Simulation summary

Crystal & Symmetry & Method & Calculated band gap E_g [eV] \\
\hline
Ba4ZrN4 & P-1 & DFT-HSE06 & 1.84 \\